tantalum phosphide TaP (P6̄m2), on the lattice of MoP by AM05 → mean density of states in a window of roughly ±0.2 eV centred on E_F 0.155 states/eV per atom, average Fermi velocity 4.573 10⁵ m/s